Relaxed structures from a DFT study of Sn(NMe2)4 adsorbed on hydroxylated monoclinic HfO2(001), with 7.6 bridging OH per nm²

They can include metastable forms and reference structures, such as a clean host or a free molecule. Learned potentials proposed many of the starting structures, and made any amorphous part.

A slab (C8H40Hf32N4O72Sn), relaxed in r2SCAN+rVV10 with the first 36 atoms held:
157
Lattice="10.179 0 0 0 10.3684 0 0 0 35" pbc="T T F"
H 3.292 1.962 5
H 8.381 1.962 5.001
H 3.289 7.146 5
H 8.379 7.145 5
O 3.831 1.323 5.473
O 8.92 1.323 5.473
O 3.829 6.508 5.472
O 8.919 6.507 5.472
H 0.565 0.193 5.641
H 5.654 0.192 5.641
H 0.564 5.377 5.64
H 5.653 5.374 5.643
O 4.339 3.885 5.775
O 9.429 3.885 5.775
O 4.34 9.069 5.774
O 9.429 9.069 5.774
O 1.188 0.791 6.1
O 6.277 0.791 6.099
O 1.187 5.975 6.099
O 6.276 5.973 6.1
Hf 2.993 4.966 6.691
Hf 8.083 4.966 6.691
Hf 2.994 10.15 6.691
Hf 8.083 10.15 6.691
Hf 5.069 2.405 6.925
Hf 10.159 2.406 6.925
Hf 5.069 7.59 6.924
Hf 10.158 7.59 6.924
O 1.733 3.438 7.218
O 6.823 3.437 7.218
O 1.733 8.621 7.218
O 6.823 8.621 7.218
O 3.591 1.225 8.029
O 8.681 1.225 8.029
O 3.591 6.409 8.028
O 8.681 6.409 8.028
O 4.041 3.888 8.307
O 9.118 3.889 8.32
O 4.037 9.07 8.304
O 9.122 9.072 8.308
O 5.905 1.643 8.827
O 0.809 1.655 8.845
O 0.803 6.84 8.848
O 5.911 6.821 8.834
Hf 2.465 2.775 9.199
Hf 7.546 2.776 9.207
Hf 2.466 7.952 9.196
Hf 7.556 7.954 9.204
Hf 4.699 0.216 9.646
Hf 9.786 0.217 9.652
Hf 4.712 5.396 9.658
Hf 9.785 5.402 9.664
O 1.309 4.284 9.915
O 6.387 9.44 9.937
O 1.305 9.456 9.924
O 6.392 4.253 9.975
O 3.127 1.322 10.591
O 8.216 1.333 10.594
O 3.139 6.507 10.589
O 8.208 6.512 10.632
O 3.629 3.832 10.859
O 8.708 3.847 10.9
O 3.622 9.02 10.861
O 8.713 9.011 10.865
O 5.464 0.915 11.506
O 5.462 6.09 11.542
O 0.33 0.868 11.551
O 0.345 6.058 11.553
Hf 2.057 4.941 11.801
Hf 2.043 10.124 11.799
Hf 7.154 10.138 11.802
Hf 7.162 4.96 11.866
Hf 4.295 2.39 12.256
Hf 9.366 2.406 12.28
Hf 4.283 7.582 12.257
Hf 9.364 7.57 12.289
O 0.905 3.433 12.537
O 5.947 3.528 12.645
O 0.874 8.641 12.582
O 5.941 8.712 12.622
O 2.711 1.27 13.146
O 2.715 6.455 13.143
O 7.787 1.277 13.168
O 7.779 6.478 13.271
O 3.185 3.935 13.407
O 3.162 9.124 13.414
O 8.271 9.136 13.404
O 8.282 3.974 13.505
O 5.006 1.72 14.226
O 10.069 1.788 14.271
O 4.988 6.956 14.258
O 10.065 6.974 14.294
Hf 1.677 2.739 14.477
Hf 6.749 2.794 14.544
Hf 1.674 7.934 14.506
Hf 6.757 7.979 14.512
Hf 3.783 5.367 14.75
Hf 3.733 0.207 14.758
Hf 8.822 0.216 14.769
Hf 8.837 5.451 14.955
O 0.516 4.417 15.11
O 0.518 9.636 15.23
O 5.547 9.608 15.316
O 5.509 4.294 15.357
H 1.122 5.047 15.553
O 2.392 1.278 15.699
O 7.49 1.324 15.726
O 2.421 6.437 15.662
H 1.131 10.274 15.655
H 6.189 10.265 15.665
O 7.325 6.516 15.859
O 8.013 9.037 15.883
O 2.863 3.819 15.967
O 2.908 9.003 15.979
O 7.981 3.843 16.073
H 3.424 3.12 16.317
H 5.809 4.582 16.32
H 3.482 8.326 16.345
H 8.525 3.104 16.365
H 9.771 7.968 16.949
H 7.723 8.852 16.858
H 1.098 7.04 17.146
N 9.514 5.887 17.284
H 4.397 6.335 17.403
H 5.219 8.243 17.402
C 0.073 7.157 17.497
H 1.09 4.739 17.559
H 9.764 3.843 17.789
H 3.812 4.745 17.873
N 5.903 4.932 17.855
H 5.329 2.922 17.99
C 0.074 4.801 17.957
Sn 7.55 6.226 18.026
C 4.577 5.497 18.083
N 7.148 8.309 18.232
H 5.61 9.744 18.224
H 7.033 3.222 18.34
C 5.73 8.654 18.271
C 6.028 3.616 18.48
H 0.132 7.429 18.556
H 0.14 4.949 19.035
H 4.401 5.871 19.101
H 5.225 8.302 19.183
H 7.675 10.021 19.313
H 8.881 8.73 19.366
C 7.811 8.934 19.374
H 5.798 3.614 19.551
N 7.917 5.81 20.05
H 9.94 6.416 20.217
H 7.407 8.598 20.338
H 5.857 5.512 20.382
C 9.069 6.202 20.832
C 6.768 5.743 20.927
H 8.875 7.103 21.439
H 9.355 5.403 21.536
H 6.596 6.688 21.474
H 6.898 4.96 21.691

A slab (C8H40Hf32N4O72Sn), relaxed in r2SCAN+rVV10 with the first 36 atoms held:
157
Lattice="10.179 0 0 0 10.3684 0 0 0 35" pbc="T T F"
H 3.292 1.962 5
H 8.381 1.962 5.001
H 3.289 7.146 5
H 8.379 7.145 5
O 3.831 1.323 5.473
O 8.92 1.323 5.473
O 3.829 6.508 5.472
O 8.919 6.507 5.472
H 0.565 0.193 5.641
H 5.654 0.192 5.641
H 0.564 5.377 5.64
H 5.653 5.374 5.643
O 4.339 3.885 5.775
O 9.429 3.885 5.775
O 4.34 9.069 5.774
O 9.429 9.069 5.774
O 1.188 0.791 6.1
O 6.277 0.791 6.099
O 1.187 5.975 6.099
O 6.276 5.973 6.1
Hf 2.993 4.966 6.691
Hf 8.083 4.966 6.691
Hf 2.994 10.15 6.691
Hf 8.083 10.15 6.691
Hf 5.069 2.405 6.925
Hf 10.159 2.406 6.925
Hf 5.069 7.59 6.924
Hf 10.158 7.59 6.924
O 1.733 3.438 7.218
O 6.823 3.437 7.218
O 1.733 8.621 7.218
O 6.823 8.621 7.218
O 3.591 1.225 8.029
O 8.681 1.225 8.029
O 3.591 6.409 8.028
O 8.681 6.409 8.028
O 4.039 3.89 8.309
O 9.125 3.889 8.317
O 4.034 9.07 8.303
O 9.126 9.071 8.304
O 0.812 1.651 8.838
O 5.894 1.661 8.847
O 0.807 6.835 8.845
O 5.896 6.844 8.849
Hf 2.463 2.777 9.199
Hf 7.548 2.781 9.207
Hf 2.466 7.951 9.195
Hf 7.56 7.953 9.201
Hf 4.696 0.212 9.647
Hf 9.787 0.216 9.646
Hf 4.714 5.395 9.658
Hf 9.792 5.398 9.665
O 1.312 4.279 9.93
O 6.421 4.299 9.93
O 1.3 9.448 9.927
O 6.401 9.459 9.915
O 3.127 1.328 10.59
O 8.214 1.329 10.594
O 3.134 6.507 10.603
O 8.212 6.508 10.627
O 3.635 3.836 10.86
O 8.721 3.844 10.893
O 3.615 9.013 10.856
O 8.714 9.008 10.859
O 0.344 0.88 11.531
O 5.427 0.855 11.534
O 5.439 6.046 11.573
O 0.355 6.065 11.556
Hf 2.072 4.947 11.822
Hf 2.045 10.123 11.797
Hf 7.152 10.136 11.786
Hf 7.163 4.949 11.854
Hf 4.299 2.401 12.244
Hf 9.383 2.402 12.269
Hf 4.258 7.567 12.261
Hf 9.363 7.566 12.282
O 6.051 3.384 12.498
O 0.91 3.446 12.552
O 0.849 8.671 12.605
O 5.953 8.666 12.57
O 2.714 1.274 13.145
O 7.809 1.262 13.164
O 2.691 6.461 13.183
O 7.781 6.468 13.248
O 3.209 3.961 13.424
O 3.155 9.13 13.406
O 8.259 9.139 13.399
O 8.316 3.96 13.509
O 5 1.762 14.242
O 10.093 1.751 14.245
O 4.93 7.022 14.269
O 10.046 6.97 14.296
Hf 1.694 2.74 14.471
Hf 6.789 2.728 14.472
Hf 1.662 7.944 14.529
Hf 6.721 7.983 14.454
Hf 3.733 0.217 14.746
Hf 8.853 0.191 14.768
Hf 3.758 5.417 14.849
Hf 8.859 5.435 14.94
O 5.61 4.404 14.961
O 0.497 4.381 15.16
O 5.574 9.644 15.245
O 0.514 9.626 15.305
H 6.142 5.082 15.433
H 1.092 4.992 15.644
H 6.214 10.289 15.62
O 2.391 1.276 15.698
O 7.527 1.291 15.723
O 7.203 6.429 15.743
O 2.334 6.471 15.712
H 1.14 10.271 15.704
O 8.003 8.959 15.867
O 2.872 3.814 15.952
O 2.949 9.019 15.969
O 7.827 3.852 16.084
H 3.51 8.325 16.326
H 3.376 3.126 16.393
H 8.325 3.133 16.488
H 7.855 8.742 16.826
H 9.616 7.958 16.981
N 9.313 5.861 17.237
H 0.907 6.996 17.176
H 5.463 3.474 17.428
H 5.509 8.827 17.42
N 5.027 5.553 17.474
C 10.054 7.116 17.507
H 9.694 3.825 17.75
H 0.936 4.86 17.709
Sn 7.168 6.092 17.823
C 4.901 4.194 18.03
C 10.054 4.825 17.978
H 4.129 7.422 17.95
H 3.847 3.906 18.062
H 3.116 6.014 18.217
C 4.14 6.392 18.296
C 6.087 9.007 18.324
H 6.446 10.045 18.265
N 7.224 8.1 18.413
H 10.09 7.335 18.577
H 7.966 3.236 18.817
H 5.271 4.134 19.058
H 9.969 4.983 19.058
H 5.415 8.938 19.192
H 4.414 6.398 19.361
H 8.645 9.301 19.422
N 7.428 5.105 19.635
C 8.001 8.43 19.606
C 7.684 3.688 19.768
H 8.63 7.598 19.92
H 6.8 3.139 20.132
H 8.498 3.496 20.484
H 7.347 8.681 20.453
H 6.444 6.657 20.662
C 6.723 5.612 20.793
H 5.801 5.045 21.015
H 7.358 5.55 21.69

A slab (C8H40Hf32N4O72Sn), relaxed in r2SCAN+rVV10 with the first 36 atoms held:
157
Lattice="10.179 0 0 0 10.3684 0 0 0 35" pbc="T T F"
H 3.292 1.962 5
H 8.381 1.962 5.001
H 3.289 7.146 5
H 8.379 7.145 5
O 3.831 1.323 5.473
O 8.92 1.323 5.473
O 3.829 6.508 5.472
O 8.919 6.507 5.472
H 0.565 0.193 5.641
H 5.654 0.192 5.641
H 0.564 5.377 5.64
H 5.653 5.374 5.643
O 4.339 3.885 5.775
O 9.429 3.885 5.775
O 4.34 9.069 5.774
O 9.429 9.069 5.774
O 1.188 0.791 6.1
O 6.277 0.791 6.099
O 1.187 5.975 6.099
O 6.276 5.973 6.1
Hf 2.993 4.966 6.691
Hf 8.083 4.966 6.691
Hf 2.994 10.15 6.691
Hf 8.083 10.15 6.691
Hf 5.069 2.405 6.925
Hf 10.159 2.406 6.925
Hf 5.069 7.59 6.924
Hf 10.158 7.59 6.924
O 1.733 3.438 7.218
O 6.823 3.437 7.218
O 1.733 8.621 7.218
O 6.823 8.621 7.218
O 3.591 1.225 8.029
O 8.681 1.225 8.029
O 3.591 6.409 8.028
O 8.681 6.409 8.028
O 4.034 3.888 8.313
O 9.123 3.887 8.313
O 4.034 9.071 8.311
O 9.124 9.072 8.309
O 0.815 1.645 8.836
O 5.904 1.642 8.834
O 0.814 6.828 8.835
O 5.904 6.827 8.835
Hf 2.463 2.772 9.204
Hf 7.551 2.771 9.203
Hf 2.462 7.956 9.203
Hf 7.554 7.954 9.201
Hf 4.697 0.217 9.656
Hf 9.789 0.217 9.655
Hf 4.699 5.403 9.656
Hf 9.79 5.4 9.655
O 1.301 4.259 9.946
O 6.386 4.259 9.948
O 1.298 9.445 9.947
O 6.384 9.44 9.946
O 3.128 1.327 10.599
O 8.218 1.326 10.596
O 3.13 6.511 10.597
O 8.219 6.508 10.597
O 3.625 3.837 10.881
O 8.711 3.839 10.879
O 3.622 9.024 10.877
O 8.712 9.02 10.866
O 0.356 0.901 11.54
O 5.45 0.903 11.533
O 0.364 6.083 11.531
O 5.45 6.089 11.538
Hf 7.143 4.948 11.82
Hf 2.06 4.951 11.82
Hf 2.055 10.135 11.822
Hf 7.146 10.133 11.811
Hf 4.286 2.396 12.278
Hf 9.378 2.403 12.275
Hf 4.285 7.587 12.277
Hf 9.382 7.582 12.268
O 0.865 3.508 12.622
O 5.956 3.496 12.624
O 0.865 8.686 12.622
O 5.947 8.7 12.633
O 2.708 1.287 13.175
O 7.798 1.279 13.169
O 2.71 6.471 13.171
O 7.798 6.471 13.169
O 3.176 3.954 13.446
O 8.261 3.955 13.444
O 3.168 9.139 13.435
O 8.274 9.126 13.412
O 5.003 1.745 14.282
O 10.074 1.784 14.273
O 10.074 6.947 14.27
O 4.982 6.951 14.275
Hf 1.665 2.772 14.544
Hf 6.77 2.754 14.539
Hf 6.772 7.943 14.53
Hf 1.673 7.949 14.553
Hf 3.731 0.201 14.804
Hf 8.847 0.19 14.769
Hf 3.738 5.408 14.794
Hf 8.821 5.408 14.798
O 0.471 4.407 15.341
O 5.568 4.383 15.314
O 0.51 9.623 15.307
O 5.555 9.587 15.371
H 6.212 10.266 15.642
O 2.349 1.281 15.712
O 7.5 1.276 15.721
H 6.201 5.048 15.677
H 1.103 5.066 15.713
O 2.317 6.428 15.703
O 7.39 6.41 15.702
H 1.139 10.275 15.694
O 8.036 8.989 15.89
O 2.928 3.843 16.011
O 8.018 3.832 16.009
O 2.944 9.001 15.974
H 3.516 3.185 16.394
H 8.618 3.173 16.368
H 3.47 8.48 16.625
H 7.717 9.021 16.845
H 4.279 1.431 17.171
H 5.651 6.471 17.287
H 3.999 5.785 17.41
H 6.028 1.224 17.455
C 5.081 1.478 17.932
C 4.761 6.392 17.916
H 2.223 7.022 18.18
N 4.192 7.712 18.176
H 5.145 2.529 18.251
H 9.039 7.73 18.374
H 9.155 10.123 18.438
H 7.495 6.895 18.46
N 7.38 9.009 18.475
H 7.696 0.722 18.684
H 5.032 5.827 18.821
C 2.884 7.599 18.835
C 8.048 7.753 18.843
C 8.178 10.148 18.939
H 2.674 0.854 18.95
H 2.446 8.591 18.968
N 4.794 0.631 19.068
Sn 5.411 9.079 19.135
C 3.505 0.941 19.667
H 2.927 7.103 19.814
H 8.183 7.647 19.929
H 3.511 1.975 20.036
H 8.362 10.127 20.023
H 3.309 0.283 20.516
H 4.909 6.637 20.897
N 5.253 8.696 21.127
H 5.763 0.294 21.645
C 5.313 7.34 21.627
H 6.336 7.014 21.878
C 5.798 9.656 22.066
H 6.841 9.437 22.348
H 4.711 7.244 22.542
H 5.207 9.657 22.993

A slab (C8H40Hf32N4O72Sn), relaxed in r2SCAN+rVV10 with the first 36 atoms held:
157
Lattice="10.179 0 0 0 10.3684 0 0 0 35" pbc="T T F"
H 3.292 1.962 5
H 8.381 1.962 5.001
H 3.289 7.146 5
H 8.379 7.145 5
O 3.831 1.323 5.473
O 8.92 1.323 5.473
O 3.829 6.508 5.472
O 8.919 6.507 5.472
H 0.565 0.193 5.641
H 5.654 0.192 5.641
H 0.564 5.377 5.64
H 5.653 5.374 5.643
O 4.339 3.885 5.775
O 9.429 3.885 5.775
O 4.34 9.069 5.774
O 9.429 9.069 5.774
O 1.188 0.791 6.1
O 6.277 0.791 6.099
O 1.187 5.975 6.099
O 6.276 5.973 6.1
Hf 2.993 4.966 6.691
Hf 8.083 4.966 6.691
Hf 2.994 10.15 6.691
Hf 8.083 10.15 6.691
Hf 5.069 2.405 6.925
Hf 10.159 2.406 6.925
Hf 5.069 7.59 6.924
Hf 10.158 7.59 6.924
O 1.733 3.438 7.218
O 6.823 3.437 7.218
O 1.733 8.621 7.218
O 6.823 8.621 7.218
O 3.591 1.225 8.029
O 8.681 1.225 8.029
O 3.591 6.409 8.028
O 8.681 6.409 8.028
O 4.032 3.888 8.312
O 9.127 3.884 8.304
O 4.028 9.073 8.326
O 9.132 9.073 8.303
O 0.818 1.645 8.837
O 5.892 1.655 8.848
O 0.814 6.833 8.831
O 5.899 6.838 8.841
Hf 2.466 2.772 9.205
Hf 7.555 2.768 9.195
Hf 2.454 7.963 9.211
Hf 7.555 7.959 9.195
Hf 9.794 5.395 9.644
Hf 4.693 0.221 9.667
Hf 9.804 0.21 9.655
Hf 4.695 5.406 9.652
O 1.305 4.257 9.937
O 6.392 4.272 9.923
O 6.396 9.468 9.914
O 1.319 9.458 9.961
O 3.118 1.335 10.634
O 8.233 1.323 10.585
O 3.127 6.523 10.599
O 8.222 6.508 10.588
O 8.721 9.016 10.847
O 3.627 3.839 10.88
O 8.711 3.836 10.859
O 3.62 9.039 10.925
O 0.372 6.076 11.505
O 5.426 6.062 11.543
O 0.371 0.893 11.55
O 5.435 0.882 11.553
Hf 7.13 4.937 11.797
Hf 2.068 4.953 11.819
Hf 7.143 10.123 11.795
Hf 2.075 10.146 11.87
Hf 9.388 7.564 12.235
Hf 4.281 2.401 12.289
Hf 9.371 2.396 12.252
Hf 4.272 7.579 12.29
O 5.984 8.623 12.537
O 0.863 3.515 12.622
O 5.968 3.465 12.585
O 0.899 8.661 12.583
O 7.804 1.269 13.133
O 7.802 6.447 13.14
O 2.711 6.441 13.179
O 2.707 1.292 13.271
O 3.177 3.949 13.45
O 8.259 3.932 13.416
O 8.275 9.101 13.381
O 3.191 9.147 13.578
O 10.079 1.787 14.246
O 10.109 6.88 14.196
O 4.99 1.799 14.282
O 5.004 6.953 14.26
Hf 6.786 2.746 14.521
Hf 1.66 2.781 14.513
Hf 6.785 7.919 14.465
Hf 1.59 8.048 14.559
Hf 8.897 0.163 14.72
Hf 8.826 5.391 14.75
Hf 3.721 5.447 14.796
Hf 3.804 0.283 14.931
O 5.628 9.588 15.092
O 5.593 4.451 15.235
O 0.376 9.473 15.221
O 0.452 4.411 15.316
H 6.224 10.197 15.574
O 7.545 1.268 15.67
H 1.083 5.025 15.736
H 6.207 5.077 15.672
O 7.507 6.476 15.699
O 2.459 6.633 15.762
O 2.247 1.301 15.85
O 2.881 3.875 15.94
O 8.006 3.837 15.99
O 7.971 9.017 15.97
H 8.594 3.158 16.334
H 8.543 8.309 16.279
O 2.868 9.198 16.296
H 3.331 8.389 16.555
H 0.438 9.864 16.766
H 4.614 2.894 16.919
H 2.793 3.553 16.865
N 4.568 0.787 17.192
H 6.188 2.124 17.177
H 0.423 2.959 17.367
C 5.136 2.12 17.47
H 6.48 10.341 17.527
H 5.177 9.166 17.633
H 9.34 1.269 17.704
N 0.517 10.018 17.806
Sn 2.537 0.662 17.864
C 5.454 10.193 17.868
H 1.394 8.106 17.985
H 1.021 4.372 18.217
H 9.804 8.144 18.156
C 9.525 0.385 18.31
C 0.894 3.282 18.296
H 8.636 10.121 18.254
C 0.557 8.669 18.394
H 5.111 2.356 18.54
N 2.182 2.638 18.474
H 3.847 8.38 19.028
H 5.424 10.328 18.955
H 0.194 3.097 19.126
H 9.688 0.689 19.345
H 3.248 4.15 19.488
H 0.652 8.73 19.476
C 2.831 3.15 19.674
N 2.904 10.14 19.707
C 3.439 8.819 19.938
H 3.642 2.497 19.997
H 2.672 8.123 20.316
H 2.132 3.242 20.518
H 1.581 1.137 20.608
H 4.249 8.835 20.685
C 2.107 0.208 20.83
H 1.35 9.829 21.131
H 2.73 0.392 21.72
